Relaxed structures from a DFT study of La on Si's site near the interface of SiO2 on Si0.75Ge0.25(001) strained to Si

They can include metastable forms and reference structures, such as a clean host or a free molecule. Learned potentials proposed many of the starting structures, and made any amorphous part.

A periodic cell (Ge20H6LaO69Si112, charge -1), relaxed in r2SCAN:
208
Lattice="10.8886 0 0 0 10.8886 0 0.5327 0.1803 30.2467" pbc="T T T"
O 0.202 0.28 0.016
O 2.835 8.204 0.142
O 8.355 2.711 0.247
Si 4.396 4.121 0.626
Si 1.673 7.113 0.582
Si 3.957 9.329 0.608
Si 1.259 1.318 0.723
Si 7.271 1.567 0.745
Si 7.454 7.379 0.747
Si 9.144 9.095 0.729
Si 9.45 3.799 0.839
Si 2.824 5.428 1.839
Si 2.823 0.043 1.933
Si 0.101 8.2 1.947
Si 5.591 8.214 1.931
Si 5.686 2.764 2.022
Si 8.316 5.529 1.958
Si 8.309 10.848 2.075
Si 0.075 2.667 2.191
Si 4.22 6.782 3.245
Si 4.218 1.399 3.293
Si 1.524 4.103 3.33
Si 1.481 9.552 3.317
Si 7.002 4.142 3.375
Si 9.708 6.803 3.358
Si 6.868 9.557 3.392
Si 9.64 1.283 3.488
Si 2.879 8.172 4.634
Si 2.893 2.756 4.689
Ge 5.547 5.441 4.723
Si 8.308 8.185 4.689
Si 8.324 2.749 4.752
Ge 0.146 5.421 4.755
Ge 0.141 10.821 4.814
Ge 5.513 10.91 4.763
Ge 1.54 1.387 6.128
Ge 6.942 1.402 6.147
Si 4.21 4.066 6.131
Ge 1.547 6.835 6.114
Ge 6.962 6.83 6.123
Si 4.169 9.494 6.118
Si 9.674 4.048 6.157
Si 9.627 9.473 6.159
Si 0.141 2.711 7.531
Si 5.561 2.743 7.526
Si 2.887 5.434 7.505
Si 8.317 5.416 7.501
Si 11.009 8.147 7.508
Si 5.558 8.182 7.502
Si 2.861 10.862 7.512
Si 8.305 10.872 7.511
Si 9.653 1.345 8.883
Si 4.205 1.364 8.855
Si 1.537 4.058 8.854
Si 6.962 4.065 8.874
Si 4.222 6.808 8.877
Si 9.657 6.784 8.861
Si 1.494 9.491 8.856
Si 6.936 9.518 8.865
Si 2.894 2.727 10.241
Ge 11.035 5.4 10.223
Si 8.289 8.141 10.212
Si 2.865 8.169 10.239
Ge 5.551 10.884 10.247
Si 8.314 2.719 10.255
Ge 5.587 5.42 10.264
Ge 10.999 10.817 10.256
Ge 1.536 1.336 11.616
Si 9.682 4.055 11.626
Si 9.616 9.431 11.632
Si 4.194 9.517 11.641
Ge 6.925 1.38 11.684
Si 4.23 4.058 11.668
Ge 1.533 6.774 11.655
Ge 6.964 6.81 11.699
Si 11.036 2.691 12.96
Si 8.399 5.423 13.034
Si 10.955 8.064 13.007
Si 5.52 8.187 13.033
Si 8.258 10.782 12.98
Si 2.877 10.864 13.044
Si 5.563 2.766 13.115
Si 2.921 5.413 13.057
Si 9.627 1.299 14.217
Si 1.545 3.991 14.313
Si 1.439 9.442 14.263
Si 7.046 4.124 14.412
Si 6.924 9.454 14.415
Si 4.203 1.351 14.459
Si 9.701 6.724 14.511
Si 4.206 6.857 14.458
Si 10.905 10.752 15.526
Si 8.356 2.626 15.666
Si 3.011 2.881 15.797
Ge 11.141 5.276 15.805
Ge 5.871 5.708 15.763
Si 8.313 8.142 15.817
Si 2.771 8.263 15.783
Ge 5.62 10.906 15.813
O 1.076 0.729 16.439
Si 10.071 3.498 16.949
Si 4.36 4.407 16.864
O 1.844 7.635 17.022
Si 9.443 9.761 17.022
Si 7.266 1.145 17.102
Si 4.043 9.686 17.065
O 2.318 2.63 17.318
O 3.322 5.541 17.38
Si 0.845 1.939 17.491
Ge 6.976 7.109 17.515
O 8.348 10.896 17.51
Si 1.772 6.014 17.567
H 3.173 10.635 17.817
O 4.993 3.683 18.17
H 9.618 3.895 18.291
O 10.151 9.209 18.337
O 6.792 1.839 18.507
Si 5.405 8.592 18.572
O 0.557 1.294 18.956
Si 6.241 3.249 19.075
O 7.424 4.332 19.103
O 9.541 6.022 19.19
Si 7.985 5.838 19.362
La 11.124 7.562 19.439
O 5.923 9.93 19.413
O 4.838 7.586 19.757
Si 10.973 1.492 20.487
O 5.694 3.122 20.58
O 9.358 1.354 20.694
O 0.55 2.982 20.899
O 7.67 6.215 20.942
Si 5.663 10.507 20.909
O 4.581 0.824 21.055
O 3.145 3.078 21.349
O 0.765 0.358 21.442
Si 4.67 7.751 21.362
O 0.622 8.54 21.382
O 7.073 0.151 21.46
Si 4.597 2.391 21.499
O 1.56 5.277 21.662
O 3.127 7.425 21.681
Si 8.596 0.469 21.828
Si 1.687 3.634 21.829
O 5.081 9.262 21.782
Si 11.072 9.867 22.107
O 9.435 9.998 22.067
O 5.533 6.714 22.24
Si 7.009 6.082 22.403
Si 2.348 6.355 22.594
O 6.945 4.538 22.913
O 5.134 2.569 23.026
O 8.584 1.284 23.225
O 1.327 3.167 23.33
O 3.416 5.419 23.377
O 7.747 6.942 23.568
O 1.504 7.104 23.73
O 0.667 9.708 23.666
Si 6.118 3.533 23.882
H 1.839 3.497 24.077
Si 0.641 8.277 24.426
O 10.041 7.699 24.494
Si 8.022 1.311 24.726
O 7.056 2.609 24.824
O 5.258 4.445 24.907
Si 3.856 5.225 24.904
Si 8.585 7.219 24.918
O 7.205 10.827 25.087
O 2.679 4.293 25.534
O 3.989 6.646 25.644
O 9.284 1.498 25.726
O 8.684 5.828 25.765
O 7.96 8.394 25.86
O 1.19 8.514 25.923
O 5.45 8.866 25.936
H 2.74 10.539 26.027
Si 6.9 9.594 26.105
O 0.753 2.7 26.392
Si 4.572 7.724 26.698
Si 2.023 3.593 26.834
Si 2.146 9.457 26.82
Si 10.142 2.256 26.858
O 9.365 3.635 27.228
Si 8.973 5.212 27.23
O 3.335 8.496 27.402
O 3.146 2.651 27.509
O 6.947 10.235 27.603
O 5.313 4.189 27.654
O 1.635 4.78 27.845
O 5.463 6.879 27.767
O 10.197 6.058 27.906
O 5.378 1.48 27.975
O 1.263 10.111 28.009
O 10.32 1.192 28.076
O 7.629 5.371 28.107
Si 4.574 2.857 28.231
Si 6.043 5.476 28.342
Si 6.178 0.26 28.695
Si 0.584 5.564 28.782
Si 10.994 10.832 28.871
O 9.907 9.737 29.386
O 1.396 6.771 29.486
O 5.144 10.206 29.517
H 7.703 7.334 29.558
O 7.256 0.957 29.67
O 4.378 3.158 29.814
H 2.314 2.333 29.883
O 10.912 4.507 29.857
O 5.757 5.391 29.942

A periodic cell (Ge20H6LaO69Si112, charge -1), relaxed in HSE06:
208
Lattice="10.8886 0 0 0 10.8886 0 0.5327 0.1803 30.2467" pbc="T T T"
O 0.206 0.313 -0.001
O 2.853 8.197 0.17
O 8.361 2.714 0.276
Si 4.42 4.125 0.63
Si 1.693 7.103 0.599
Si 3.97 9.326 0.629
Si 1.271 1.315 0.737
Si 9.166 9.099 0.743
Si 7.281 1.566 0.761
Si 7.477 7.38 0.769
Si 9.46 3.797 0.863
Si 2.826 0.033 1.948
Si 2.85 5.429 1.852
Si 5.61 8.213 1.943
Si 5.695 2.761 2.032
Si 8.33 5.529 1.979
Si 0.117 8.195 1.956
Si 8.324 10.849 2.085
Si 0.091 2.664 2.205
Si 4.224 1.397 3.298
Si 1.544 4.103 3.336
Si 4.241 6.782 3.252
Si 1.493 9.543 3.328
Si 7.012 4.139 3.383
Si 9.723 6.805 3.368
Si 6.885 9.556 3.398
Si 9.653 1.282 3.497
Si 2.901 8.17 4.632
Si 2.905 2.756 4.695
Ge 5.559 5.44 4.731
Si 8.323 8.186 4.693
Si 8.338 2.749 4.751
Ge 0.165 5.423 4.762
Ge 0.153 10.816 4.821
Ge 5.524 10.911 4.764
Ge 1.551 1.387 6.131
Ge 6.956 1.403 6.145
Si 4.22 4.066 6.136
Ge 1.574 6.839 6.114
Ge 6.977 6.829 6.125
Si 4.182 9.491 6.117
Si 9.687 4.046 6.155
Si 9.638 9.47 6.166
Si 0.149 2.712 7.531
Si 5.576 2.745 7.521
Si 2.899 5.433 7.509
Si 8.332 5.412 7.497
Si 0.148 8.152 7.502
Si 5.569 8.181 7.499
Si 2.874 10.857 7.507
Si 8.316 10.875 7.51
Si 4.22 1.36 8.837
Si 9.695 6.775 8.836
Si 9.659 1.351 8.883
Si 1.543 4.057 8.854
Si 6.975 4.063 8.87
Si 4.234 6.808 8.875
Si 1.503 9.505 8.861
Si 6.948 9.52 8.854
Si 2.908 2.718 10.217
Ge 11.038 5.389 10.235
Si 8.341 8.146 10.157
Si 2.871 8.17 10.229
Ge 5.563 10.891 10.237
Si 8.32 2.721 10.256
Ge 5.6 5.417 10.26
Ge 11.011 10.841 10.267
Ge 1.547 1.371 11.63
Si 4.24 4.028 11.647
Si 9.68 4.043 11.649
Ge 1.541 6.774 11.649
Ge 7.043 6.808 11.626
Si 9.621 9.436 11.614
Si 4.194 9.526 11.618
Ge 6.935 1.381 11.686
Si 5.623 8.206 12.902
Si 11.042 2.708 13.007
Si 2.933 5.386 13.019
Si 8.385 5.413 13.044
Si 10.949 8.069 12.989
Si 8.271 10.782 12.974
Si 2.866 10.865 13.035
Si 5.563 2.752 13.118
Si 9.655 1.258 14.238
Si 4.371 6.818 14.242
Si 1.432 9.438 14.251
Si 1.525 4.06 14.37
Si 7.027 4.114 14.433
Si 6.907 9.468 14.385
Si 4.185 1.345 14.452
Si 9.669 6.757 14.5
Si 2.909 8.12 15.47
Si 10.892 10.688 15.601
Si 8.379 2.62 15.65
Si 2.997 2.881 15.792
Ge 5.837 5.704 15.789
Si 8.265 8.157 15.791
Ge 5.555 10.851 15.813
Ge 11.109 5.396 15.88
O 1.035 0.699 16.494
Si 4.243 4.463 16.881
Si 10.086 3.518 16.971
Si 2.008 6.61 16.967
Si 3.962 9.508 16.997
Si 7.217 1.145 17.064
Si 9.367 9.727 17.081
O 2.343 2.571 17.31
O 3.1 5.486 17.41
Si 0.856 1.94 17.511
Ge 6.97 7.112 17.519
O 8.312 10.924 17.503
H 3.005 10.431 17.655
O 4.881 3.771 18.199
H 9.545 3.787 18.309
O 1.729 7.479 18.256
O 6.659 1.864 18.421
O 9.914 9.088 18.422
Si 5.362 8.571 18.573
O 0.553 1.347 18.992
Si 6.129 3.253 19.05
O 7.327 4.309 19.095
O 9.519 5.835 19.142
Si 7.966 5.774 19.344
O 5.799 9.958 19.375
La 10.936 7.516 19.644
O 4.888 7.561 19.785
Si 10.967 1.589 20.516
O 5.616 3.086 20.559
O 9.356 1.437 20.712
O 0.535 3.092 20.885
O 7.713 6.192 20.934
Si 5.654 10.51 20.893
O 4.557 0.801 21.122
O 7.096 0.159 21.351
O 3.108 3.07 21.422
Si 4.724 7.75 21.382
O 0.717 8.699 21.4
O 0.765 0.511 21.522
Si 4.559 2.374 21.531
O 1.594 5.35 21.64
O 3.186 7.476 21.741
Si 8.589 0.505 21.801
Si 1.668 3.706 21.844
O 5.173 9.25 21.796
O 9.467 10.063 22.044
Si 11.11 9.985 22.137
O 5.576 6.695 22.248
Si 7.049 6.062 22.397
Si 2.368 6.415 22.609
O 6.967 4.522 22.914
O 5.135 2.578 23.036
O 8.508 1.283 23.214
O 1.239 3.298 23.341
O 3.388 5.448 23.409
O 7.801 6.917 23.556
O 1.483 7.167 23.707
O 0.657 9.797 23.708
Si 6.121 3.539 23.885
H 1.776 3.57 24.089
Si 0.643 8.345 24.422
O 10.041 7.776 24.495
Si 8.003 1.317 24.731
O 7.039 2.613 24.843
O 5.26 4.464 24.896
Si 3.855 5.231 24.921
Si 8.609 7.236 24.914
O 7.2 10.836 25.119
O 2.689 4.287 25.551
O 9.288 1.518 25.698
O 3.991 6.644 25.67
O 8.748 5.855 25.766
O 7.941 8.39 25.849
O 1.21 8.543 25.915
O 5.446 8.867 25.965
Si 6.895 9.595 26.122
H 2.772 10.557 26.057
O 0.767 2.687 26.398
Si 4.569 7.723 26.721
Si 10.146 2.256 26.841
Si 2.032 3.582 26.845
Si 2.159 9.471 26.83
O 9.384 3.642 27.215
Si 8.998 5.219 27.228
O 3.332 8.495 27.417
O 3.158 2.651 27.524
O 6.946 10.228 27.623
O 5.333 4.18 27.661
O 5.456 6.871 27.787
O 1.631 4.76 27.859
O 10.211 6.05 27.937
O 5.384 1.477 28.001
O 1.264 10.119 28.011
O 10.308 1.18 28.051
O 7.638 5.384 28.076
Si 4.587 2.858 28.243
Si 6.058 5.472 28.342
Si 6.187 0.259 28.716
Si 0.597 5.55 28.804
Si 10.995 10.841 28.866
O 9.924 9.743 29.404
O 1.423 6.745 29.51
O 5.159 10.21 29.547
H 7.732 7.32 29.583
O 7.263 0.958 29.688
O 4.388 3.172 29.821
H 2.365 2.334 29.924
O 10.923 4.504 29.885
O 5.793 5.378 29.944

A periodic cell (Ge20H6LaO69Si112, net moment 1 μB), relaxed in HSE06:
208
Lattice="10.8886 0 0 0 10.8886 0 0.5327 0.1803 30.2467" pbc="T T T"
O 0.201 0.305 0.009
O 2.856 8.191 0.176
O 8.364 2.709 0.28
Si 4.42 4.122 0.631
Si 1.696 7.098 0.601
Si 3.971 9.321 0.631
Si 1.271 1.307 0.738
Si 9.165 9.094 0.742
Si 7.282 1.562 0.762
Si 7.478 7.373 0.768
Si 9.465 3.79 0.862
Si 2.852 5.424 1.854
Si 5.612 8.206 1.942
Si 2.826 0.027 1.951
Si 5.696 2.756 2.032
Si 8.332 5.522 1.977
Si 0.117 8.189 1.954
Si 8.324 10.842 2.085
Si 0.094 2.656 2.207
Si 4.226 1.39 3.296
Si 1.547 4.096 3.336
Si 4.244 6.776 3.252
Si 1.493 9.535 3.328
Si 7.014 4.132 3.381
Si 9.724 6.798 3.366
Si 6.886 9.548 3.397
Si 9.655 1.273 3.496
Si 2.901 8.162 4.63
Si 2.908 2.748 4.693
Si 8.339 2.74 4.749
Ge 5.561 5.432 4.728
Si 8.324 8.177 4.69
Ge 0.166 5.415 4.758
Ge 0.153 10.806 4.821
Ge 5.525 10.902 4.761
Ge 1.553 1.377 6.126
Ge 6.957 1.393 6.141
Si 4.223 4.057 6.134
Ge 1.574 6.828 6.11
Ge 6.979 6.82 6.121
Si 4.183 9.482 6.113
Si 9.689 4.037 6.151
Si 9.638 9.458 6.165
Si 0.152 2.701 7.525
Si 5.578 2.735 7.518
Si 2.899 5.422 7.505
Si 8.334 5.402 7.491
Si 0.149 8.138 7.499
Si 5.569 8.171 7.493
Si 2.875 10.848 7.502
Si 8.315 10.863 7.506
Si 4.22 1.351 8.832
Si 1.545 4.044 8.849
Si 9.696 6.76 8.833
Si 9.662 1.338 8.872
Si 6.979 4.053 8.863
Si 4.235 6.799 8.867
Si 1.505 9.493 8.853
Si 6.946 9.507 8.85
Si 8.341 8.133 10.15
Si 2.907 2.707 10.215
Si 8.326 2.706 10.244
Ge 5.6 5.405 10.247
Ge 11.039 5.37 10.231
Si 2.87 8.159 10.219
Ge 5.56 10.88 10.23
Ge 11.012 10.828 10.257
Ge 1.545 1.353 11.623
Si 4.244 4.02 11.637
Si 9.684 4.016 11.644
Ge 1.544 6.76 11.636
Ge 7.044 6.791 11.617
Si 9.623 9.423 11.602
Si 4.189 9.516 11.609
Ge 6.937 1.372 11.67
Si 5.62 8.193 12.885
Si 11.049 2.685 13.01
Si 2.937 5.376 13.008
Si 8.382 5.385 13.027
Si 10.949 8.054 12.974
Si 8.274 10.773 12.956
Si 2.863 10.852 13.031
Si 5.568 2.743 13.102
Si 9.633 1.25 14.241
Si 4.364 6.818 14.233
Si 1.438 9.406 14.247
Si 4.197 1.335 14.431
Si 1.529 4.056 14.36
Si 7.032 4.092 14.431
Si 6.889 9.479 14.364
Si 9.684 6.713 14.475
Si 2.905 8.1 15.485
Si 10.844 10.627 15.568
Si 8.376 2.606 15.669
Si 8.203 8.074 15.714
Si 3.003 2.864 15.765
Ge 5.859 5.722 15.762
Ge 5.545 10.843 15.816
Ge 11.11 5.37 15.882
O 0.883 0.554 16.623
Si 4.249 4.46 16.886
Si 10.093 3.497 16.979
Si 1.993 6.59 16.975
Si 3.944 9.512 16.997
Si 7.206 1.13 17.077
Si 9.294 9.647 17.125
O 2.333 2.462 17.244
O 3.093 5.463 17.41
Si 0.834 1.892 17.528
O 8.286 10.874 17.504
Ge 6.968 7.131 17.576
H 2.988 10.444 17.639
O 4.899 3.752 18.18
H 9.557 3.778 18.316
O 1.707 7.45 18.265
O 6.677 1.858 18.437
O 9.879 8.983 18.415
Si 5.344 8.619 18.595
O 0.569 1.394 19.043
Si 6.139 3.249 19.06
O 7.33 4.316 19.085
O 9.528 5.855 19.114
Si 7.988 5.765 19.371
O 5.779 10.007 19.375
La 10.991 7.475 19.737
O 4.903 7.591 19.797
Si 10.964 1.686 20.554
O 5.61 3.104 20.56
O 9.352 1.521 20.728
O 0.527 3.202 20.869
Si 5.664 10.553 20.905
O 7.751 6.175 20.954
O 4.552 0.827 21.138
O 7.11 0.212 21.321
O 0.808 8.872 21.293
O 3.103 3.109 21.421
Si 4.758 7.782 21.402
Si 4.549 2.402 21.543
O 0.762 0.65 21.597
O 1.631 5.426 21.606
Si 8.599 0.55 21.797
Si 1.675 3.78 21.836
O 3.221 7.534 21.772
O 5.227 9.277 21.804
O 9.493 10.109 21.987
Si 11.137 10.077 22.119
O 5.605 6.705 22.239
Si 7.07 6.062 22.418
Si 2.393 6.462 22.619
O 6.976 4.524 22.926
O 5.125 2.606 23.043
O 8.507 1.283 23.228
O 1.218 3.399 23.328
O 3.387 5.482 23.425
O 7.824 6.924 23.562
O 1.451 7.214 23.66
O 0.646 9.827 23.686
Si 6.12 3.55 23.902
H 1.764 3.621 24.087
Si 0.639 8.386 24.419
O 10.039 7.817 24.512
Si 7.997 1.315 24.745
O 7.03 2.611 24.851
O 5.264 4.488 24.901
Si 3.851 5.241 24.939
Si 8.617 7.249 24.932
O 7.192 10.833 25.122
O 2.69 4.278 25.545
O 9.28 1.517 25.711
O 3.971 6.65 25.692
O 8.767 5.863 25.77
O 7.931 8.39 25.863
O 1.24 8.579 25.893
O 5.438 8.867 25.969
Si 6.886 9.595 26.13
H 2.797 10.589 26.087
O 0.764 2.682 26.393
Si 4.563 7.729 26.738
Si 10.144 2.258 26.849
Si 2.028 3.578 26.843
Si 2.172 9.495 26.84
O 9.386 3.647 27.219
Si 9 5.223 27.235
O 3.33 8.508 27.434
O 3.154 2.651 27.526
O 6.94 10.23 27.628
O 5.323 4.184 27.664
O 1.625 4.761 27.848
O 5.45 6.875 27.799
O 5.382 1.48 28.005
O 10.207 6.053 27.954
O 1.257 10.124 28.012
O 10.306 1.187 28.062
O 7.633 5.386 28.069
Si 4.581 2.859 28.245
Si 6.055 5.473 28.345
Si 6.182 0.261 28.721
Si 0.599 5.546 28.807
Si 10.99 10.843 28.872
O 9.919 9.742 29.405
O 1.43 6.737 29.513
H 7.733 7.312 29.583
O 5.155 10.212 29.553
O 7.262 0.956 29.692
O 4.382 3.172 29.824
H 2.365 2.323 29.923
O 10.933 4.495 29.888
O 5.797 5.373 29.949
